Simulation summary

With PBEsol, we obtain for CsRhS₂ (R3̄m, No. 166) (remark: doubtful) an average high-frequency dielectric constant of 11.15, a κ_l,avg (300 K) of 7.115 W m-1 K-1, an in-plane (⊥ c) lattice thermal conductivity at 300 K of 9.461 W m-1 K-1, a lattice thermal conductivity parallel to c (300 K) of 2.422 W m-1 K-1, an average lattice thermal conductivity of the isotopically pure crystal at 300 K of 7.156 W m-1 K-1 and a long-wavelength index of refraction (isotropic average) of 3.340.
Calculations on LuYTl2Te3S (Pm) (on the lattice of LaYTl2Te3S) with PBEsol (remark: doubtful) yield an average high-frequency dielectric constant of 9.321 and a long-wavelength index of refraction (isotropic average) of 3.053.
With r²SCAN+D3(BJ), we obtain for LiN3 (C2/m) an average high-frequency dielectric constant of 2.795 and a long-wavelength index of refraction (isotropic average) of 1.672.
With PBEsol, we obtain for LiTaO₃ (P1̄, No. 2) an average high-frequency dielectric constant of 3.855 and a long-wavelength index of refraction (isotropic average) of 1.964. In the lab, LiTaO3 (R3c) shows an electronic permittivity of 4.53 (single crystal, along c, 300 K, infrared reflectivity fit) and a refractive index of 2.18 (single crystal, at 633 nm, listed as n0).
With PBEsol, we obtain for Zn₃Ta₂O₈ (Cmce, No. 64) an average high-frequency dielectric constant of 4.312 and a long-wavelength index of refraction (isotropic average) of 2.077.
With PBEsol, we obtain for KNa₂SbSe₃S (Cm, No. 8) (remark: doubtful) an average high-frequency dielectric constant of 5.410 and a long-wavelength index of refraction (isotropic average) of 2.326.
With PBEsol+D4, we obtain for K₂Li₄PSb (Pmm2, No. 25) (remark: doubtful) an average high-frequency dielectric constant of 6.287 and a long-wavelength index of refraction (isotropic average) of 2.507.
With PBEsol, we obtain for Li₂ZnBr₂Cl₂ (Cmm2, No. 35) an average high-frequency dielectric constant of 2.968 and a long-wavelength index of refraction (isotropic average) of 1.723.
Calculations on BeCdSi₂P₄ (I4̄, No. 82) with r²SCAN+D3(BJ) yield an average high-frequency dielectric constant of 9.392 and a long-wavelength index of refraction (isotropic average) of 3.065.
With PBEsol, we obtain for SrMg₂AsP (P3̄m1, No. 164) ((2+2) SL) an average high-frequency dielectric constant of 8.472, a κ_l,avg (300 K) of 5.758 W m-1 K-1, an in-plane (⊥ c) lattice thermal conductivity at 300 K of 6.268 W m-1 K-1, a lattice thermal conductivity parallel to c (300 K) of 4.737 W m-1 K-1, an average lattice thermal conductivity of the isotopically pure crystal at 300 K of 5.819 W m-1 K-1 and a long-wavelength index of refraction (isotropic average) of 2.911.
With PBEsol, we obtain for Cu₂ZnHfS₄ (I4̄2m, No. 121) ((001) biaxial strain, ε = +1.6%) (remark: doubtful) an average high-frequency dielectric constant of 8.588 and a long-wavelength index of refraction (isotropic average) of 2.931.
Calculations on KNaO (P4/nmm) with r²SCAN+D3(BJ)-ATM yield an average high-frequency dielectric constant of 2.898, a long-wavelength index of refraction (isotropic average) of 1.702 and a refractive index difference n_e − n_o of 0.030.